Calculated properties

transition-state theory on RPBE predicts that a single Ir adatom at a close-packed step of fcc Co(100) (remark: the same calculation in r2SCAN+rVV10 missed its lab check on barriers; the adatom is metastable, as it's lower once it enters or rearranges the surface) has a hop frequency per pathway on the terrace at 25 °C of 1.4e-05 s⁻¹, a hop frequency per pathway on the terrace at 100 °C of 0.040 s⁻¹, a hop frequency per pathway on the terrace at 250 °C of 350 s⁻¹ and a hop frequency per pathway on the terrace at 400 °C of 53000 s⁻¹.
transition-state theory on PBEsol with r²SCAN+rVV10's prefactor predicts that a single Cu adatom at an A-type step on Cu(111) with Ge in every other edge site (remark: the same calculation in r2SCAN+rVV10 missed its lab check on barriers; the added element's arrangement is assumed; only a scale, as the barrier is under 3 kT) has a hop frequency per pathway on the terrace at 100 °C of 1.4e+11 s⁻¹, a hop frequency per pathway on the terrace at 250 °C of 3e+11 s⁻¹ and a hop frequency per pathway on the terrace at 400 °C of 4.6e+11 s⁻¹.
transition-state theory on r²SCAN+rVV10 with PBEsol's prefactor predicts that an isolated Rh adatom at an Mg-alloyed B-type step edge on Rh(111) (Mg in alternate edge sites) (remark: this method missed its lab check on barriers; the adatom is metastable, as it's lower once it enters or rearranges the surface; the slab's magnetism may be an artefact; the added element's arrangement is assumed) has a hop frequency per pathway on the terrace at 25 °C of 3.9e+08 s⁻¹, a hop frequency per pathway on the terrace at 100 °C of 2.2e+09 s⁻¹, a hop frequency per pathway on the terrace at 250 °C of 1.6e+10 s⁻¹ and a hop frequency per pathway on the terrace at 400 °C of 4.7e+10 s⁻¹.
transition-state theory on r²SCAN+rVV10 with PBEsol's prefactor predicts that a single Mo adatom at a close-packed step of Ta(110) (remark: this method missed its lab check on barriers; the program warned about an electronic state; the slab's magnetism may be an artefact) has a hop frequency per pathway on the terrace at 25 °C of 660 s⁻¹, a hop frequency per pathway on the terrace at 100 °C of 55000 s⁻¹, a hop frequency per pathway on the terrace at 250 °C of 8.3e+06 s⁻¹ and a hop frequency per pathway on the terrace at 400 °C of 1.4e+08 s⁻¹.